Computed values

Ga4In20PdRh11Te4 (space group Amm2); r2SCAN; net magnetization: 0.00 Bohr magnetons per atom
Ta5Co2O14 (space group P42/mnm); r2SCAN (remark: the magnetic order is undecided); net magnetization: 0.24 Bohr magnetons per atom
Tl2Ag7Zn16Al7Te32 (space group Cm); r2SCAN; net magnetization: 0.00 Bohr magnetons per atom
Sn3GeO8 (space group Cmmm); r2SCAN; net magnetization: 0.00 Bohr magnetons per atom
TiB2O5 (space group P21/c); r2SCAN; net magnetization: 0.00 Bohr magnetons per atom
WBa4O7 (space group P21/c); HSE06; net magnetization: 0.00 Bohr magnetons per atom
Ga2ZnCl4 (space group P21/c); r²SCAN+rVV10; net magnetization: 0.00 Bohr magnetons per atom
ZnCdMgF6 (space group P42nm); HSEsol; net magnetization: 0.00 Bohr magnetons per atom
TlAu2P2 (space group Cmcm); r2SCAN; net magnetization: 0.00 Bohr magnetons per atom
SnRu2Er2 (space group C2/c); r2SCAN (remark: 4f moments left out); net magnetization: 0.00 Bohr magnetons per atom
In3IrNi (space group P21/m); PBEsol; net magnetization: 0.00 Bohr magnetons per atom
CuBS2 (space group P21/c); r²SCAN+rVV10; net magnetization: 0.00 Bohr magnetons per atom
MgGa2GeP4 (space group I-42m); r2SCAN; net magnetization: 0.00 Bohr magnetons per atom
WMgRbN3 (space group Cmcm); r²SCAN+rVV10; net magnetization: 0.00 Bohr magnetons per atom
NiYSi (space group I41md); r2SCAN; net magnetization: 0.00 Bohr magnetons per atom
BiK3O3 (space group I-43m); r2SCAN; net magnetization: 0.00 Bohr magnetons per atom
Ir4Si3As2Te3 (space group C2); r²SCAN+rVV10; net magnetization: 0.00 Bohr magnetons per atom
Gd3O4 (space group P-3m1); r2SCAN; net magnetization: 0.00 Bohr magnetons per atom
Ga5Ni4Co3 (space group P-3m1); r2SCAN; net magnetization: 0.43 Bohr magnetons per atom
Sn4Cu4La3 (space group Immm); r2SCAN; net magnetization: 0.00 Bohr magnetons per atom
GaMgF5 (space group P-1); r2SCAN; net magnetization: 0.00 Bohr magnetons per atom
PbTaZr2ScC3 (space group P63mc); r2SCAN; net magnetization: 0.00 Bohr magnetons per atom
MoCoAl (space group F-43m); r2SCAN; net magnetization: 0.00 Bohr magnetons per atom
Rh2SnTe (space group P21/c); r²SCAN+rVV10; net magnetization: 0.00 Bohr magnetons per atom